SiGe₃C₄ in P4̄3m | MACE-MPA-0+D3(BJ) (machine-learned potential) | V/N: 11.7 Å^3/atom
ilmenite-type NbLiO₃ | DFT (PBEsol) | calculated Eg: 3.92 eV [experimental value: NbLiO3 (R3c): optical gap = 3.7 eV (298 K)]
Sn₄SrBa₃O₁₂ in Im3̄m | DFT (PBE) | energy relative to the composition-weighted average of BaSnO₃ and SrSnO₃ in their Pm3̄m forms: 1.821 meV/atom
Ge-I(111) surface, 13.1 Å film, hydrogen-capped | WC | electron affinity: 4.04 eV
SrH₂, (001)-oriented slab, about 14 Å thick | DFT (PBEsol) | a: 3.807 angstrom | lattice constant b: 6.229 angstrom | geometric thickness (center to center of the outermost atoms): 12.92 angstrom
SrGe2 in P-3m1, neutral Sr vacancy, 27-atom cell | PBE+D3(BJ) | calculated occupied-unoccupied gap: 0.000 eV
Cd₁₀SSe₉ in P1, neutral Va_Se (site 6 of 9), 40-atom cell, from the pure elements | DFT (PBEsol) | E_form: 2.70 eV
Zr₂SrBaO₆ in Pmn2₁ | SevenNet-l3i5 (machine-learned potential) | vt (polycrystal): 3.665 km/s | Debye temperature from elastic constants: 494.1 K
Sn₅GeSi₁₀ in P2, Ga_Sn (site 2 of 4), 1 in 10 | DFT (r2SCAN) | a: 5.736 angstrom | lattice constant b: 11.62 angstrom | cell length c: 5.776 angstrom | mean distance between the dopant and its 4 nearest neighbours: 2.440 angstrom | change in cell volume per atom: -1.407 %
GaSe in P-6m2, sheet, 2 layers | GLLB-SC | mh* (harmonic average over directions): 2.067 m_e
BeCd2SSe2 in Imm2 | PET-OMat-S (machine-learned potential) | bulk modulus B0: 54 GPa
GaS, sheet | DFT (PBEsol) | calculated Eg: 2.47 eV